Simulation summary

compound, symmetry, system, theory, remark, electron effective mass m* [mₑ]
Sc4InN5, C2/m, -, DFT (PBE), -, 0.41
CsLi2AuS2, C2/m, -, rev-vdW-DF2, doubtful, 0.56
SnGe2SiO8, P2, -, DFT (PBE), -, 0.20
CdI2-type hafnium disulfide, -, -, DFT (PBEsol), -, 0.57
WMoS2Se2, Pm, "isolated sheet, 2L", PBE+D3(BJ), doubtful, 0.80
HfZrGe2O8, I-4, -, DFT (PBE), -, 0.83
LaLuAl2O6, R3, -, vdW-DF-C09, -, 2.18
Hf4ZrSe10, C2/m, -, r2SCAN meta-GGA, doubtful, 0.50
Sb2Sn2O7, Fd-3m, -, LAK, -, 0.41
ScInN2, C2/m, -, DFT (PBEsol), -, 0.59
TaNbSb2O10, P1, -, mBJ, -, 0.92
Sn4SiGe3O16, Immm, -, r2SCAN+rVV10, -, 0.24
YGaO3, R3c, -, DFT (PBE), -, 0.44
ScInGa2Al4O12, P1, -, DFT (PBEsol), -, 0.34
Rb4Al3GaO8, P-4m2, -, DFT (PBE), -, 0.38
Sn2PtSSe5, Cm, -, DFT (PBE), doubtful, 0.47
Sc2TaNbO8, C222, -, DFT (PBEsol), doubtful, 0.48
KLaSiCO6, Pmn21, -, DFT (PBEsol), -, 0.60
Sn3GeSi2N8, Pm, -, DFT (PBEsol), -, 0.24
Ga2SeS, P3m1, "sheet, 4 layers", PBE+D3, doubtful, 0.42
MgCl2, Pna21, -, DFT (PBEsol), -, 0.45
Ga6Sb4AsP, Cm, -, r2SCAN meta-GGA, -, 0.04
ScGa2AlO6, R3, -, RPBE, -, 0.36
WSSe, P-3m1, -, r2SCAN meta-GGA, -, 0.54